Simulation summary

We ran vdW-DF2 on ordered Rb0.5Na0.5Mg0.75Zn0.25As [Fmm2] and found that its theoretical band gap Eg is 0.29 eV.